First-principles data

* YbMnIrGe2 (I-4m2): HSE06 calculated band gap 0.00 eV
* Na4PdU3N8 (C2/m): r²SCAN shifted to the HSE06 gap refractive index at 589 nm (perpendicular to the ab plane) 2.32, refractive index at 589 nm (along b) 3.45, refractive index at 589 nm (along a) 3.66
* Nb2V4W3 (P-3m1): r2SCAN elastic constant (C11) 281 GPa, elastic constant (C12) 190 GPa, elastic constant (C13) 208 GPa, elastic constant (C33) 267 GPa, elastic constant (C44) 57.1 GPa, elastic constant (C14) -28.3 GPa
* La3Au8Ge3 (C2/m): r2SCAN volume 21.3 Å³/atom